| Formula | Symmetry | Method | Volume [Å³ per atom] |
|---|---|---|---|
| PtLu5Te4 | C2/m | r2SCAN+rVV10 | 27.1 |
| Sn2SrCl6 | P212121 | r2SCAN+rVV10 | 25.7 |